Calculated properties

Q: What does DFT-r2SCAN give for orthorhombic La₃Pd₃Pt intermetallic (space group No. 44)?
A: The Drude plasma frequency is 3.07 eV, the √⟨v_F²⟩ is 3.75 ×10⁵ m/s, the ρλ is 21.4 ×10⁻¹⁶ Ω m², the lowest free-carrier plasma energy is 3.03 eV, the highest plasma frequency ωp in any direction is 3.11 eV and the resistivity–mean free path product along the best axis is 19.5 ×10⁻¹⁶ Ω m².

Q: What does DFT-r2SCAN give for Sc6Os7Al16 (space group Fm-3m)?
A: The Drude plasma frequency is 2.57 eV, the √⟨v_F²⟩ is 3.17 ×10⁵ m/s and the ρλ is 26.0 ×10⁻¹⁶ Ω m².

Task: estimate the DFT-r2SCAN result for Y3Zn9Ge2 (space group Immm).
Answer: Drude plasma frequency 3.83 eV, √⟨v_F²⟩ 5.85 ×10⁵ m/s, ρλ 20.8 ×10⁻¹⁶ Ω m², lowest free-carrier plasma energy 3.30 eV, highest plasma frequency ωp in any direction 4.58 eV and resistivity–mean free path product along the best axis 15.1 ×10⁻¹⁶ Ω m²

Q: What does r²SCAN+U give for Ca3YMn4O12 (space group Pm)?
A: The Drude plasma frequency is 2.31 eV, the √⟨v_F²⟩ is 4.36 ×10⁵ m/s, the ρλ is 41.9 ×10⁻¹⁶ Ω m², the lowest free-carrier plasma energy is 2.08 eV, the highest plasma frequency ωp in any direction is 2.58 eV and the resistivity–mean free path product along the best axis is 34.2 ×10⁻¹⁶ Ω m².